compound	symmetry	case	theory	remark	result
aqueous [Co(HO2)(H2O)5]⁺	-	octahedral, quartet, ligand bound by 1 O, protonated at O; ligand, in any protonation state: peroxide	ωB97M-V/SMD//B3LYP-D4 with no outer waters	-	Co–O(ligand) Wiberg bond index 0.34; minimum cobalt–water Wiberg bond index 0.13; largest Wiberg index between cobalt and any aqua ligand 0.15
a-InGaZnO₄ (low density, 4.75 g/cc)	-	In atom (bonded to 5 O; 3.21 Å from the defect) at interstitial H (charge -1; as H on metal; nearest metals Ga at 1.6 Å, In at 2.3 Å, Zn at 2.7 Å, Ga at 3.0 Å and Ga at 3.0 Å)	HSE06 on r2SCAN geometries	such values missed their lab check, which had only other elements; a learned potential made the glass; usually not the lowest form at this charge; includes a lasting rearrangement of the glass	¹¹⁵In quadrupolar coupling constant C_Q -147 MHz
SiH adsorbed on Mo(110)	-	-	optB88-vdW//rev-vdW-DF2	the same calculation in rev-vdW-DF2 missed its lab check	ΔE_form (ref. SiH₄(g) and H₂(g)) -1.39 eV
monoclinic ZrO₂(1̄11), hydroxylated (4.5 bridging OH per nm²)	-	tetrakis(dimethylamido)zirconium adsorbed on a full inhibitor layer of acetic acid (bound by AcOH + OH* → C2H3O2* + H2O; 4.5 per nm²), less one molecule per cell,, cell footprint 1.33 nm²	r2SCAN+rVV10	-	nearest-neighbor distance from the molecule's N to surface H 1.54 angstrom; closest approach of the molecule's Zr to any inhibitor O atom 2.49 angstrom; height of the precursor's Zr relative to the undisturbed layer's topmost non-H atom 0.6 angstrom; net molecular charge in the adsorbed state (Bader partitioning) 0.11 e
niobium	Im3̄m, No. 229	freestanding [111]-oriented nanowire, 1.73 nm in diameter,, 37-atom repeat unit	r²SCAN	not checked against measurements; magnetic here, unlike the bulk, perhaps spuriously	energy ΔE above the bulk crystalline phase (T = 0 K) 0.605 eV per atom; (E − E_bulk)/A at 0 K (A the nominal surface area) 2.29 J m⁻²
an isolated pair of neutral O and Pb atoms	-	lowest electronic state found	scalar-relativistic r2SCAN	-	E(HOMO) at a distance of 1.8 Å -6.37 eV
periclase (magnesium oxide)	-	Cu incorporated on the Mg sublattice, N_defect = 1e20 cm^-3, charge state -1, free-carrier scattering omitted	PBEsol (partly with r2SCAN force constants) + T-matrix and Boltzmann transport	the same calculation in r2SCAN missed its lab check on dopants that give free carriers; the defect's scattering is probably a little low	average inverse relaxation time for phonon-defect scattering at 2 THz (force-constant change ΔK only) 0.44 ns⁻¹; average inverse relaxation time for phonon-defect scattering at 3 THz (force-constant change ΔK only) 2.6 ns⁻¹; average inverse relaxation time for phonon-defect scattering at 4 THz (force-constant change ΔK only) 56 ns⁻¹; average inverse relaxation time for phonon-defect scattering at 6 THz (force-constant change ΔK only) 43 ns⁻¹; average inverse relaxation time for phonon-defect scattering at 8 THz (force-constant change ΔK only) 81 ns⁻¹; average inverse relaxation time for phonon-defect scattering at 12 THz (force-constant change ΔK only) 100 ns⁻¹
Sc-substituted AlN in the layered hexagonal phase, kept flat, with Sc at 33.3% cation-site occupancy	-	epitaxially strained to the (0001) plane of the wurtzite phase at -1% biaxial strain, single Al₃₂Sc₁₆N₄₈ SQS	r²SCAN	not checked against measurements	a-axis length 3.231 angstrom; c lattice parameter 4.552 angstrom
interstitial O₂ in amorphous InGaZnO_x (In:Ga:Zn = 2:1:3)	-	void-adjacent sites (mean), Fermi energy at the CB minimum, w.r.t. O₂ gas	HSE06	a learned potential made the glass; not checked against measurements, and a related check on crystals missed; without dispersion	formation energy in charge state 0 1.67 eV; formation energy in charge state -1 0.93 eV; formation energy in charge state -2 0.30 eV
clean Ru(0001)	-	band of the bend of OH bonded to three Ru (2 modes per cell) at the reacting site after the step H2O → OH* + H* (H2O dissociates at a bond to H), cell covering 1.0 square nanometres	r2SCAN+rVV10	not checked against measurements; the product may have lower forms	infrared intensity I⊥ (per cell, field perpendicular to the surface plane) 0.0 km/mol
the reaction B2* → 2 B* on Si-terminated NiSi2(111)	-	-	rev-vdW-DF2	not checked against measurements	reaction energy at infinite separation of the adsorbed species 1.11 eV
zinc- and molybdenum-codoped wurtzite GaN, with 6.25% and 2.08% of cation sites occupied, respectively	-	fully relaxed, single Ga₄₄Zn₃MoN₄₈ SQS, single domain	GGA-PBEsol	not checked against measurements	piezoelectric tensor component e33 0.74 C/m²; piezoelectric tensor component e31 -0.45 C/m²; piezoelectric tensor component e15 -0.27 C/m²; clamped-film piezoelectric coefficient e31,f -0.64 C/m²
a-In-Zn-O (cation ratio In:Zn = 1:3)	-	O atom (bonded to 1 In and 3 Zn; 3.83 Å from the defect) at interstitial H (charge +1; as a hydroxyl; nearest metals Zn at 2.5 Å, Zn at 2.5 Å, Zn at 2.6 Å, Zn at 2.6 Å and Zn at 2.6 Å)	LAK on r2SCAN geometries	such values missed their lab check; a learned potential made the glass; includes a lasting rearrangement of the glass	C_Q(¹⁷O) -2.04 MHz
rock-salt AlN with 6.25% of the cations replaced by Zn and 2.08% of the N atoms removed for charge neutrality	-	stress-free, Al₄₅Zn₃N₄₇ SQS supercell, one configuration	GGA-PBEsol	the same calculation in r2SCAN+rVV10 missed its lab check	energy above the wurtzite phase 201.1 meV per formula unit
O-covered W(110) at a coverage of 7.1 O atoms/nm², starting from the clean surface	-	simulation cell with a 0.85 nm² cross-section parallel to the surface	r2SCAN+rVV10	from a provisional projection	ICOHP_avg,before of retained W–W back bonds for surface W that ends up bonded to 1 added O -2.60 eV; ICOHP_avg,after of retained W–W back bonds for surface W coordinated by 1 added O -2.42 eV
SiF₄ + HI → SiF₃I + HF protolysis transition state in the gas phase	-	reaction path with spin multiplicity 1	ωB97X-D3(BJ)	-	magnitude of ν_imag 483 1/cm; net Hirshfeld charge on the first reactant moiety -0.07 e
F⁻-induced Si–Si bond scission in the silicon model cluster SiHF₂–SiH₃ in water	-	1 M etchant, 3 more waters treated explicitly, associative channel	DLPNO-CCSD(T)/CBS//B3LYP-D4 plus ωB97M-V/SMD solvation	this method missed its lab check	Gibbs free energy of activation ΔG‡ at 25 °C for the greatest climb from the reactants or any previously reached minimum 73.4 kJ/mol; log10 of the Eyring rate constant per bond (s⁻¹) at 25 °C and 1 M etchant -0.1
amorphous In-Ga-Zn-O (In:Ga:Zn = 10:1:1)	-	In atom (neighbours O at 2.06, 2.09, 2.10 and 2.18 Å; nearest metal In at 3.20 Å; 2.05 Å from the defect) at an O vacancy (charge +1; the missing O was bonded to 3 In; nearest metals In at 1.7 Å, In at 2.1 Å, In at 2.7 Å, In at 3.0 Å and In at 3.5 Å)	r²SCAN	not checked against measurements; a learned potential made the glass; the structure isn't a minimum in HSE06; this method's Ga and In couplings were 30 to 70% too small in two measured radicals; the isotropic part lacks core polarization; this form is never the stable one in HSE06	isotropic ¹¹⁵In HFCC 322 MHz; ¹¹⁵In A-tensor principal value (smallest by absolute value) 281 MHz; ¹¹⁵In A-tensor principal value (middle by absolute value) 286 MHz; strongest principal hyperfine coupling to the indium-115 nucleus 400 MHz
180° wall with an (110) wall plane in the polar o-phase (Pca2_1) of Hf₀.₇₅Zr₀.₂₅O₂	-	with the tetragonal pattern kept and the polar layers in register, cations ordered with one Zr in each 12-atom cell	r2SCAN+rVV10	-	d_mean(Hf) inside a domain 2.144 angstrom; d_mean(Zr) inside a domain 2.159 angstrom; mean bond distance around Hf atoms at the domain wall 2.162 angstrom; mean bond distance around Zr atoms at the domain wall 2.220 angstrom; average bond distance around Zr in the transition state of domain-wall migration 2.208 angstrom; average bond distance around Hf in the transition state of domain-wall migration 2.184 angstrom
gas-phase dissociative electron attachment e⁻ + BF3(OMe2) → BF2(OMe2)⁻ (as loosely held pieces) + F	-	-	r2SCAN-D4//ωB97X-D3(BJ)	not checked against measurements	thermodynamic threshold (T = 0 K) 6.63 eV
α-Al2O3	R-3c	La on Al's site next to interstitial H, charge -1, atom: Al with 6 O at 1.74 to 2.14 Å, 3.4 Å from the defect	PBEsol ΔSCF on r2SCAN geometries	such values missed their lab check, which had only other elements	change in aluminum 2p binding energy from its perfect-crystal value -0.67 eV
molybdenum disilicide	I4/mmm, No. 139	Cr incorporated on the Mo sublattice	r²SCAN	-	relaxation volume in a 225-site supercell -4.7 Å3; minimum interatomic distance between the defect atom and Si 2.56 angstrom; Bader net charge of the chromium atom forming the defect 0.45 e
Si(001)-2×1 without spectator adsorbates	-	band of the scissor of SiH2 bonded to Ge and Si (one mode per cell) at the reacting site before the step SiH2* → SiH* + H* (bridging neighbouring atoms of two dimers in one row (Si and Ge)), cell covering 2.4 square nanometres	rev-vdW-DF2	-	vibrational frequency in the harmonic approximation 875 1/cm
Ti(NMe2)4 adsorbed on hydroxylated bixbyite Y2O3(111), with 3.1 bridging OH per nm²	-	coverage 0.52 × 10¹⁴ cm⁻², molecular state	HSE06-D3//r2SCAN+rVV10	not checked against measurements	adsorption energy (negative if bound) -2.01 eV
surface reaction cyclo[CH₂CH₂CH₂CH₂CH₂]* → cyclo[CH₂CH₂CH₂CH₂CH]* + H* on a C54-TiSi₂(111) surface terminated by Si	-	-	harmonic transition-state theory on RPBE//rev-vdW-DF2	the reactant is unbound in this method, so this means little	log10 of the forward rate coefficient in s⁻¹ at 200 °C -5.8; log10 of the forward rate coefficient in s⁻¹ at 300 °C -2.8; log10 of the forward rate coefficient in s⁻¹ at 400 °C -0.7
gaseous RuO2Br⁻	-	anion of: bromodioxoruthenium	ωB97M-V//ωB97X-D3(BJ)	-	ground-state 2S + 1 value 1
interstitial H near the interface of Al2O3 on Al0.25Ga0.75N(0001)	-	3.8 Å into the amorphous Al2O3 from interface 1, the Ga face, (0001), of Al0.25Ga0.75N against Al2O3, bonded to 1 O at charge +1, bonded to 2 Al at charge -1, Fermi level at the VBM of Al0.25Ga0.75N, against H2 molecules	HSE06	one site in one model; its depth differs with its charge; not checked against measurements	defect formation energy in charge state +1 -2.33 eV
As-doped 2H-WS₂ (P63/mmc) with 1% of S sites substituted (3.7×10²⁰ cm⁻³)	-	layered crystal in bulk form, ordered neutral dopants, lattice vectors from the r2SCAN+rVV10-relaxed undoped crystal	r2SCAN on r2SCAN+rVV10 geometries	not checked against measurements	spin-orbit-induced change in the band-filling energy Ev − EF of the undoped host at equivalent rigid-band hole doping -0.001 eV
Σ5 (430)/(100)[001] asymmetric tilt grain boundary in CsCl-type RuAl	-	-	r²SCAN	not checked against measurements	grain boundary energy (γgb) 1.413 J m⁻²; excess volume per area, ΔV/A 0.27 angstrom
Cu(Mo) Σ11 (113)/[11̄0] symmetric tilt grain boundary, fcc Cu host with Mo at the boundary	-	areal solute density 1/0.85 nm⁻²	GGA-PBEsol	the same calculation in r2SCAN missed its lab check	segregation energy at the most stable site, relative to a substitutional site in bulk Cu (negative = favorable segregation) -0.20 eV
dipolar dissociation (DD) channel e⁻ + GeH₃(CF₃) → H⁻ + [GeH₂(CF₃)]⁺ + e⁻ (gas phase)	-	-	CCSD(T)//ωB97X-D3(BJ)	not checked against measurements	thermodynamic threshold (T = 0 K) 11.37 eV
cubic scandium oxide	-	B incorporated on the O sublattice	r2SCAN with HSE06 band edges	an unsure finite-size correction	zero-phonon energy for electron capture at a centre of charge +5 2.89 eV; reorganization energy for electron capture by the q = +5 defect 0.99 eV; mean phonon energy ħω for electron capture at q = +5 54 meV; lower-bound Huang-Rhys factor for capture of an electron by the defect with charge +5 18.4; classical NMP barrier (e⁻ capture, initial charge state +5) 0.91 eV; 300 K emission peak width (FWHM) for capture of a CBM electron by the +5 charge state 0.62 eV